Simulation summary

r2SCAN meta-GGA run on Be5Sb2Te4 in I41/amd finished: modulus of elasticity in shear = 41 GPa, modulus of elasticity in tension = 99 GPa
r2SCAN meta-GGA run on hexagonal Ni4Cu2Be3Si3 in #194 finished: modulus of elasticity in shear = 81 GPa, modulus of elasticity in tension = 212 GPa
r2SCAN meta-GGA run on RbCu6O8 in Pmmm finished: modulus of elasticity in shear = 20 GPa, modulus of elasticity in tension = 54 GPa
r2SCAN meta-GGA run on monoclinic Sc4Zr2Cu8Be12Zn3 in #12 finished: modulus of elasticity in shear = 90 GPa, modulus of elasticity in tension = 216 GPa
DFT (PBEsol) run on cubic RhAlSb in #216 finished: modulus of elasticity in shear = 33 GPa, modulus of elasticity in tension = 90 GPa
r²SCAN+rVV10 run on orthorhombic ZnAl2SiN4 in #31 finished: modulus of elasticity in shear = 129 GPa, modulus of elasticity in tension = 323 GPa
r2SCAN meta-GGA run on orthorhombic Hf2Ta6N9 in #38 finished: modulus of elasticity in shear = 142 GPa, modulus of elasticity in tension = 361 GPa
r2SCAN meta-GGA run on orthorhombic Ba2Cu3Ag in #44 finished: modulus of elasticity in shear = 18 GPa, modulus of elasticity in tension = 47 GPa
r2SCAN meta-GGA run on orthorhombic Cs4KVWO4F8 in #25 finished: modulus of elasticity in shear = 12 GPa, modulus of elasticity in tension = 32 GPa
r²SCAN+D3 run on tetragonal Hf17Te18 in #99 finished: modulus of elasticity in shear = 37 GPa, modulus of elasticity in tension = 89 GPa
r2SCAN meta-GGA run on monoclinic Na3NbO4 in #13 finished: modulus of elasticity in shear = 50 GPa, modulus of elasticity in tension = 124 GPa
r2SCAN meta-GGA run on orthorhombic AlAs in #61 finished: modulus of elasticity in shear = 39 GPa, modulus of elasticity in tension = 99 GPa; vs lab value: AlAs (F-43m): shear modulus 42.4 GPa, Young's modulus 116 GPa
r2SCAN meta-GGA run on monoclinic Li2IrO3 in #15 finished: modulus of elasticity in shear = 75 GPa, modulus of elasticity in tension = 190 GPa
r²SCAN+rVV10 run on Hg3Zn3Se4S2 in Fdd2 finished: modulus of elasticity in shear = 21 GPa, modulus of elasticity in tension = 56 GPa
r²SCAN+U run on orthorhombic FeHfO3 in #62 finished: modulus of elasticity in shear = 68 GPa, modulus of elasticity in tension = 176 GPa
r2SCAN meta-GGA run on tetragonal PtGaSi in #129 finished: modulus of elasticity in shear = 21 GPa, modulus of elasticity in tension = 60 GPa
r2SCAN meta-GGA run on trigonal InPO4 in #152 finished: modulus of elasticity in shear = 11 GPa, modulus of elasticity in tension = 27 GPa
r²SCAN+U run on trigonal SrMnSeO6 in #149 finished: modulus of elasticity in shear = 59 GPa, modulus of elasticity in tension = 152 GPa
r2SCAN meta-GGA run on orthorhombic Ba6Cu4Sc3InO10S4 in #38 finished: modulus of elasticity in shear = 48 GPa, modulus of elasticity in tension = 124 GPa
r2SCAN meta-GGA run on rhombohedral LuScO3 in #148 finished: modulus of elasticity in shear = 81 GPa, modulus of elasticity in tension = 210 GPa
r2SCAN meta-GGA run on Sc2RuGa in Fm-3m finished: modulus of elasticity in shear = 48 GPa, modulus of elasticity in tension = 126 GPa
r2SCAN meta-GGA run on USc6C6 in R-3 finished: modulus of elasticity in shear = 60 GPa, modulus of elasticity in tension = 156 GPa
r2SCAN meta-GGA run on HgGeSiO5 in C2/c finished: modulus of elasticity in shear = 67 GPa, modulus of elasticity in tension = 174 GPa
r2SCAN meta-GGA run on tetragonal Y2FeIr5B2 in #127 finished: modulus of elasticity in shear = 98 GPa, modulus of elasticity in tension = 255 GPa
r2SCAN meta-GGA run on LiIr3O6 in Pnnm finished: modulus of elasticity in shear = 105 GPa, modulus of elasticity in tension = 277 GPa
r²SCAN+rVV10 run on orthorhombic Rb4Gd2MgHfO8 in #63 finished: modulus of elasticity in shear = 49 GPa, modulus of elasticity in tension = 126 GPa
r2SCAN meta-GGA run on tetragonal SmPt2Ge2 in #129 finished: modulus of elasticity in shear = 30 GPa, modulus of elasticity in tension = 84 GPa
r2SCAN meta-GGA run on cubic ZrNi4Sn in #216 finished: modulus of elasticity in shear = 71 GPa, modulus of elasticity in tension = 188 GPa
r2SCAN meta-GGA run on Ru2ZrGa in P4/mmm finished: modulus of elasticity in shear = 87 GPa, modulus of elasticity in tension = 228 GPa
r2SCAN meta-GGA run on monoclinic Fe3Pt2Al in #10 finished: modulus of elasticity in shear = 60 GPa, modulus of elasticity in tension = 164 GPa
r2SCAN meta-GGA run on tetragonal KMnSe2 in #119 finished: modulus of elasticity in shear = 14 GPa, modulus of elasticity in tension = 36 GPa
r²SCAN+rVV10 run on tetragonal RhTaO4 in #109 finished: modulus of elasticity in shear = 89 GPa, modulus of elasticity in tension = 240 GPa